Computed values

monoclinic Pt6Mn5Cu [C2/m] | r2SCAN meta-GGA (remark: not the ground state) | energy of formation: -0.48 eV/atom